First-principles data

Si, Al_Si–Coᵢ pair, charge 0, spin 1, about C3v symmetry, nucleus: Si with 3 Si at 2.35 Å, 1 Al at 2.47 Å and 1 Co at 2.70 Å, 2.7 Å from the atom with the most spin, mean of 3 alike by HSE06 (remark: the isotropic part lacks core polarization) => smallest-magnitude principal value of the ²⁹Si hyperfine tensor -14.3 MHz, middle principal silicon-29 HFC value by magnitude -14.5 MHz, largest-magnitude principal component of A(²⁹Si) -16.5 MHz
beta-Si3N4 in P63/m, C on N's site next to interstitial O, charge 0, spin 1/2, on the N site with 3 Si at a mean 1.74 Å, about Cs symmetry, nucleus: Si with 4 N at 1.73 to 1.74 Å, 4.81 Å from the atom with the most spin, mean of 2 alike by HSE06 (remark: the isotropic part lacks core polarization) => smallest-magnitude principal value of the ²⁹Si hyperfine tensor -4.46 MHz, middle principal silicon-29 HFC value by magnitude -4.56 MHz, largest-magnitude principal component of A(²⁹Si) -6.28 MHz